Simulation summary

## Ta₂Zn₃O₈ (space group C2/c), Cr-on-Ta substitution, 1 in every 4 substituted
r²SCAN+rVV10 results
net spin magnetization integrated over the cell: 1 μ_B
max. atomic spin moment m_s: 0.963 μ_B